First-principles data

TiIr2Pd (P4/mmm); DFT-r2SCAN; nearest neighbours (Ir–Pd): 2.72 Å; nearest neighbours (Ti–Ir): 2.72 Å